{"formula": "AsOF", "sg": "P-1", "case": "at 8 gigapascals", "xc": "r2SCAN+D3(BJ)", "average volume per atom [Å^3/atom]": 12.1}
{"formula": "AlBN2", "sg": "Pmn2_1", "case": "at 12 gigapascals", "xc": "r2SCAN", "average volume per atom [Å^3/atom]": 7.7}